We ran PBEsol on the (010) surface plane of YAgSnTe3 (yttrium silver tin telluride) (P2_1/m) (8.5-Å-thick slab) and found that its computed smallest direct gap is 0.717 eV.